DFT results

- Be2SiO4 in R-3: optB86b-vdW C33 380 GPa, C44 83.7 GPa, C66 87.5 GPa; vs expt.: C33 391 GPa (phenacite, single crystal, 298 K), C44 91.4 GPa (phenacite, single crystal, 298 K)